DFT results

At the r²SCAN on HSE06 geometries level, a vacancy–hydrogen defect pair (Va_C–H_i) in 3C-silicon carbide (space group F-43m) (3C polytype, charge 0, spin 1/2, about C2v symmetry, nucleus: Si with 3 C at 1.88 to 1.97 Å, 3.18 Å from the atom with the most spin, mean of 2 alike) shows a site spin magnetisation (Voronoi-cell integration) of 0.034 electrons.
At the PBEsol level, SiO2 (space group P3121) (α-quartz structure, in tension along [10-10], other stresses relaxed) (remark: not checked against measurements; another distortion may set in much earlier; the crystal gives way abruptly) shows an engineering strain corresponding to the ideal tensile strength of 41.9 %.
According to ωB97M-V/C-PCM//B3LYP-D4, the Si–N scission reaction between F⁻ and a water-solvated silicon nitride cluster (Si(NH2)2F-NHSiH3) (associative attack at 1 molar etchant, with 3 more water molecules included explicitly) (remark: this method missed its lab check; the change with temperature is unreliable; ωB97M-V's Si-N barriers are far below those from measured etch rates) has a decadic logarithm of the Eyring–Polanyi rate per bond in s⁻¹ at 80 °C with etchant at 1 mol dm⁻³ of 0.6.
According to B2GP-PLYP-D3(BJ)//ωB97X-D3(BJ), gaseous ZrMeCl (name: chloro(methyl)zirconium) (remark: not checked against measurements; spin-contaminated) has a VDE (anion) of 1.04 eV.
According to r²SCAN, Pca2₁ Hf0.5Zr0.5O2 with 6.25% Al on cation sites, compensated by vacancies on 1.56% of O sites (stress-free, single Hf15Zr15Al2O63 special quasirandom structure, collective polarization reversal through the Pbcm intermediate with oxygen crossing the cation planes) (remark: the same calculation in r2SCAN+rVV10 missed its lab check; real films switch at far lower fields) has an intrinsic coercive field from the maximum slope of the switching path, forward of 18.4 MV/cm and an intrinsic coercive field from the maximum slope of the switching path, backward of 15.4 MV/cm.
At the PBEsol (partly with r²SCAN force constants) + T-matrix and Boltzmann transport level, chlorine in an interstitial position in diamond cubic silicon (space group Fd-3m) (q = +1, without phonon-carrier scattering) (remark: the same calculation in r2SCAN missed its lab check on dopants that give free carriers; from a small supercell, whose images affect the defect strongly; rough, as an atom is too loosely held to be harmonic) shows a threshold defect concentration (10% decrease in lattice thermal conductivity κ_lat, 300 K) of 8.6e+18 cm^-3 and a threshold defect concentration (50% decrease in lattice thermal conductivity κ_lat, 300 K) of 1.8e+20 cm^-3.
At the LAK on r²SCAN geometries level, an O atom (bonded to 2 In and 1 Ga; to 3 In and 1 Ga without the defect; 2.99 Å from the defect) at interstitial H (charge -1; as a hydroxyl; nearest metals Ga at 2.3 Å, In at 2.5 Å, In at 2.5 Å, In at 2.8 Å and Ga at 2.9 Å) in amorphous multicomponent oxide with In, Ga and Zn cations in a mole ratio of 3:1:1 (remark: such values missed their lab check; a learned potential made the glass; it may ionize in a larger cell; metals trap two of the electrons, and in HSE06 such forms are almost never as stable as charge +1; includes a lasting rearrangement of the glass) shows a ¹⁷O quadrupolar coupling constant C_Q of 3.71 MHz.
According to ωB97X-D3(BJ), the product complex of the gas-phase ligand exchange Ti(N(CH3)2)4 + AlH3 → TiH(N(CH3)2)3 + AlH2(N(CH3)2) (S = 0) has a d(Al–N) for the bond formed by the reaction of 1.91 angstrom and a Mayer bond order (MBO) of the Al–N bond created during the reaction of 0.69.
At the DD-r²SCAN level, an aluminum–vacancy defect pair (Al_Zr–Va_O) in ordered Hf0.5Zr0.5O2 (space group Pc) (ordered alloy, lowest-energy configuration for each charge state) (remark: not checked against measurements) shows a minimum eigenvalue of the elastic dipole tensor P(q = +1), electron chemical potential at the VBM (positive for a defect that expands the host) of -8.5 eV, an elastic dipole P_mid (intermediate eigenvalue, positive for outward expansion of the crystal), charge +1, EF = VBM of -1.1 eV and a highest elastic dipole principal value for the defect with charge +1, Fermi level at the top of the valence band (expansion positive) of 5.4 eV.
According to r²SCAN+rVV10, the reaction Zn* + 2 Cl* + 2 CO(g) → Zn vacancy + ZnCl2(CO)2(g) at a top Zn atom (originally bonded to 4 Cl) on δ-ZnCl2(100) surface (periodic surface cell, 1.82 nm² in area) (remark: not checked against measurements) has a ΔE_overall per atom removed of 2.05 eV.
According to HSE06 on r²SCAN geometries, an O atom (bonded to 1 In and 3 Zn; 3.44 Å from the defect) at interstitial H (charge -1; as H on metal; nearest metals Zn at 1.6 Å, Zn at 1.7 Å, Zn at 2.7 Å, Zn at 2.7 Å and Zn at 2.8 Å) in amorphous indium zinc oxide with an atomic In:Zn ratio of 1:5 (remark: such values missed their lab check; a learned potential made the glass; usually not the lowest form at this charge; the sign means little, as η is near 1) has a ¹⁷O quadrupolar coupling constant C_Q of -2.80 MHz.
At the scalar-relativistic LDA level, a neutral B atom interacting with a neutral Y atom in vacuum (lowest-energy electronic solution found, vs. two non-interacting atoms) (remark: not checked against measurements) shows a pair potential V(r) at r = 0.125 Å of 9159.0 eV, a pair potential V(r) at r = 0.15 Å of 6609.0 eV, a pair potential V(r) at r = 0.2 Å of 3832.5 eV, a pair potential V(r) at r = 0.25 Å of 2479.4 eV, a pair potential V(r) at r = 0.3 Å of 1696.8 eV and a pair potential V(r) at r = 0.35 Å of 1178.7 eV.